First-principles data

| formula | symmetry | system | method | mean atomic volume [Å³/atom] |
|---|---|---|---|---|
| C1 N2 Nb4 Si1 | No. 25 | - | PET-OMat-S (machine-learned potential) | 12.8 |
| Mg1 Mo2 O4 | No. 227 | under 9 GPa | r²SCAN+SOC | 10.6 |
| Cd1 Mg2 S4 Zn1 | No. 82 | - | LDA+U | 21.5 |
| Sc2InAlC | P4/mmm | - | rMS-RPBEl | 17.4 |